[r2SCAN+rVV10 with HSE06 band edges] monolayer WS2 stacked on monolayer Sb2Te2Se: electron barrier from Sb2Te2Se into WS2 = 0.645 eV
[r2SCAN+rVV10 with HSE06 band edges] monolayer PtS2 stacked on monolayer HfSeS: electron barrier from HfSeS into PtS2 = 0.454 eV
[r2SCAN+rVV10 with HSE06 band edges] monolayer InSe stacked on monolayer SnS: electron barrier from SnS into InSe = -1.064 eV
[r2SCAN+rVV10 with HSE06 band edges] monolayer SnSe2 stacked on monolayer HfSeS: electron barrier from HfSeS into SnSe2 = -0.328 eV
[r2SCAN+rVV10 with HSE06 band edges] MoTe2 on MoSeTe: electron barrier from MoSeTe into MoTe2 = -0.277 eV
[r2SCAN+rVV10 with HSE06 band edges] monolayer SnS stacked on monolayer PtTe2: electron barrier from PtTe2 into SnS = 0.810 eV
[r2SCAN+rVV10 with HSE06 band edges] monolayer MoSeS stacked on monolayer WTeS: electron barrier from WTeS into MoSeS = 0.036 eV
[r2SCAN+rVV10 with HSE06 band edges] monolayer Mo0.75W0.25S2 stacked on monolayer HfSSe: electron barrier from HfSSe into Mo0.75W0.25S2 = 0.689 eV
[r2SCAN+rVV10 with HSE06 band edges] monolayer Mo0.5W0.5Te2 stacked on monolayer ZrSeS (remark: unreliable, as it has next to no gap): electron barrier from ZrSeS into Mo0.5W0.5Te2 = 1.111 eV
[r2SCAN+rVV10 with HSE06 band edges] monolayer PtTeS stacked on monolayer WS2: electron barrier from WS2 into PtTeS = -1.415 eV
[r2SCAN+rVV10 with HSE06 band edges] monolayer WSeS stacked on monolayer Mo0.75W0.25Se2: electron barrier from Mo0.75W0.25Se2 into WSeS = -0.230 eV
[r2SCAN+rVV10 with HSE06 band edges] monolayer WTeSe stacked on monolayer Mo0.5W0.5S2: electron barrier from Mo0.5W0.5S2 into WTeSe = 0.107 eV
[r2SCAN+rVV10 with HSE06 band edges] arsenene on WSi2N4: electron barrier from WSi2N4 into arsenene = -0.553 eV
[r2SCAN+rVV10 with HSE06 band edges] antimonene on SnS2 (remark: unreliable, as it has next to no gap): electron barrier from SnS2 into antimonene = 1.440 eV
[r2SCAN+rVV10 with HSE06 band edges] monolayer HfNI stacked on monolayer GaS: electron barrier from GaS into HfNI = -0.311 eV
[r2SCAN+rVV10 with HSE06 band edges] monolayer SnS stacked on monolayer PbFI: electron barrier from PbFI into SnS = 1.262 eV
[r2SCAN+rVV10 with HSE06 band edges] monolayer PtSeTe stacked on monolayer WSi2N4: electron barrier from WSi2N4 into PtSeTe = -0.661 eV
[r2SCAN+rVV10 with HSE06 band edges] Mo0.25W0.75Te2 on PtS2: electron barrier from PtS2 into Mo0.25W0.75Te2 = 0.556 eV
[r2SCAN+rVV10 with HSE06 band edges] ZrS2 on PtSeTe (remark: unreliable, as it has next to no gap): electron barrier from PtSeTe into ZrS2 = -1.016 eV
[r2SCAN+rVV10 with HSE06 band edges] monolayer ZrSe3 stacked on monolayer ZrSe2: electron barrier from ZrSe2 into ZrSe3 = 0.323 eV
[r2SCAN+rVV10 with HSE06 band edges] monolayer SnSe2 stacked on monolayer GeI2: electron barrier from GeI2 into SnSe2 = -1.423 eV
[r2SCAN+rVV10 with HSE06 band edges] arsenene on Sb2Te2Se: electron barrier from Sb2Te2Se into arsenene = 0.903 eV
[r2SCAN+rVV10 with HSE06 band edges] monolayer arsenene stacked on monolayer MoS2: electron barrier from MoS2 into arsenene = 0.565 eV
[r2SCAN+rVV10 with HSE06 band edges] Mo0.25W0.75Se2 on ZrSe2: electron barrier from ZrSe2 into Mo0.25W0.75Se2 = 1.261 eV
[r2SCAN+rVV10 with HSE06 band edges] monolayer GaS stacked on monolayer SiH: electron barrier from SiH into GaS = -0.872 eV
[r2SCAN+rVV10 with HSE06 band edges] monolayer ZrS2 stacked on monolayer Mo0.5W0.5Se2: electron barrier from Mo0.5W0.5Se2 into ZrS2 = -1.262 eV
[r2SCAN+rVV10 with HSE06 band edges] monolayer HfNI stacked on monolayer ZrS3: electron barrier from ZrS3 into HfNI = 0.763 eV
[r2SCAN+rVV10 with HSE06 band edges] monolayer PtTeSe stacked on monolayer MoTe2: electron barrier from MoTe2 into PtTeSe = -0.557 eV
[r2SCAN+rVV10 with HSE06 band edges] monolayer PtSeS stacked on monolayer MoSeTe: electron barrier from MoSeTe into PtSeS = -1.001 eV
[r2SCAN+rVV10 with HSE06 band edges] monolayer HfSe3 stacked on monolayer GaSe: electron barrier from GaSe into HfSe3 = -1.294 eV
[r2SCAN+rVV10 with HSE06 band edges] WTeSe on WSe2: electron barrier from WSe2 into WTeSe = -0.371 eV
[r2SCAN+rVV10 with HSE06 band edges] monolayer PtO2 stacked on monolayer In2Se3-tet: electron barrier from In2Se3-tet into PtO2 = -0.638 eV